AlCu3In2O6 (space group No. 12) | PBEsol | effective mass of electrons: 0.51 mₑ
Cd3Se4TeZn2 (space group No. 8) | PBE | effective mass of electrons: 0.06 mₑ
Hf2InO7Y (space group No. 5) | AM05 | effective mass of electrons: 0.61 mₑ
AlGaInO6Sc (space group No. 8) | PBEsol | effective mass of electrons: 0.34 mₑ
CdS5Zn4 (space group No. 160) | r2SCAN | effective mass of electrons: 0.20 mₑ
HfZr2Si3N8 (space group P1) | PBEsol | effective mass of electrons: 1.05 mₑ
lead sulfite (PbSO3), free-standing 2D crystal | r2SCAN | effective mass of electrons: 1.13 mₑ
AlGa2In2P5 (space group No. 44) | LDA | effective mass of electrons: 0.12 mₑ
HfMoO5 (space group No. 26) | PBE+U | effective mass of electrons: 2.06 mₑ
Br3FNa4 (space group No. 221) | r2SCAN | effective mass of electrons: 0.38 mₑ
HfPt2S6 (space group P-31m), sheet, 2 layers | PBEsol | effective mass of electrons: 0.90 mₑ
CaPbHf2O6 (space group I-42m) | PBE (remark: doubtful) | effective mass of electrons: 0.45 mₑ